polar orthorhombic HfO$_2$ whose cation sites are 6.25% La and 6.25% Gd, with 3.12% of the O sites vacant to compensate, zero stress, one Hf$_{28}$La$_2$Gd$_2$O$_{62}$ special quasirandom structure (SQS); DFT (r2SCAN) (remark: not checked against measurements); polycrystalline bulk modulus in the Hill approximation: 209 GPa; Hill-averaged shear modulus: 89 GPa
Mg-doped, O-deficient tetragonal Hf$_{0.5}$Zr$_{0.5}$O$_2$ (P42/nmc) with Mg on 6.25% of cation sites and compensating vacancies on 3.12% of O sites, zero stress, one Hf$_{15}$Zr$_{15}$Mg$_2$O$_{62}$ special quasirandom structure (SQS); r²SCAN+rVV10 (remark: not checked against measurements; the tetragonal cell is distorted, and is tetragonal only on average); polycrystalline bulk modulus in the Hill approximation: 186 GPa; Hill-averaged shear modulus: 71 GPa
monoclinic (P21/c) Hf0.5Zr0.5O2 with Dy on 18.8% of the cation sites and compensating vacancies on 4.69% of the O sites, stress-free, one quasi-random Hf13Zr13Dy6O61 cell; r²SCAN+rVV10 (remark: not checked against measurements); polycrystalline bulk modulus in the Hill approximation: 180 GPa; Hill-averaged shear modulus: 85 GPa
Si+Ti co-substituted HfO$_2$ with the tetragonal P42/nmc structure (cation-site fractions: 3.12% Si, 3.12% Ti), zero stress, one Hf$_{30}$SiTiO$_{64}$ special quasirandom structure (SQS); r²SCAN+rVV10 (remark: not checked against measurements; the tetragonal cell is distorted, and is tetragonal only on average); polycrystalline bulk modulus in the Hill approximation: 213 GPa; Hill-averaged shear modulus: 46 GPa